DFT results

crystal & system & method & remark & result \\
\hline
α-cristobalite SiO2(101) with 4.9 single silanols per nm² & O atom (in C7H9O3Ru; bonded to 2 O) of the adsorbed product of the step O-Ru(EtCp)* + O3 → O-Ru(EtCpO3)* (earlier: Ru(EtCp)(dmpd) binds at O-H and loses dmpd as Hdmpd; dmpd = 2,4-dimethylpentadienyl), coverage 0.61 per nm² & r²SCAN ΔSCF on r²SCAN+rVV10 geometries & not checked against measurements; the product may have lower forms & initial-state part of the O 1s shift (relative to O bonded to 2 O in gaseous O3) -4.74 eV \\
adsorbate-free Ru (0001) facet & O atom (bonded to C) of intact adsorbed Co(CO)3(NO), adsorbed at a surface density of 0.99 × 10¹⁴ per cm² & r²SCAN ΔSCF on r²SCAN+rVV10 geometries & not checked against measurements; partly dissociated, with a bond stretched by over 18% & O 1s BE shift, initial-state part (adsorbate-free surface WF added, reference: O bonded to C in gas-phase Co(CO)$_{3}$(NO)) -0.23 eV \\
bare α-Al2O3(0001) & O atom (bonded to C, and to Al of the surface; O-C 1.24 Å, O-surface Al 1.95 Å) of intact adsorbed dicobalt hexacarbonyl tert-butylacetylene, coverage 0.73 per nm² & r²SCAN ΔSCF on r²SCAN+rVV10 geometries & its lab check passed, but had no case like this; a bond of the surface opens & initial-state contribution to the substrate-referenced oxygen 1s binding-energy shift 2.44 eV \\
bare monoclinic HfO2(001) & O atom (bonded to O, and to O of the surface) of intact adsorbed O3, coverage 0.95 per nm² & r²SCAN ΔSCF on r²SCAN+rVV10 geometries & not checked against measurements; the surface is metastable, as it has a lower form; at best metastable, as a reacted form is lower; a bond of the surface opens & initial-state component of the O 1s binding-energy shift with respect to O bonded to one other O in the free O$_{3}$ molecule 1.42 eV \\